Compound, Space group, Method, Result
Fe₄CaBaO₇, #9, the RPA on the spins' coupling (on r2SCAN+U's orbitals), lead of parallel spins by the RPA -133 meV per magnetic atom
rock-salt YTe, Fm-3m, DFT-r2SCAN, formation energy -1.52 eV per atom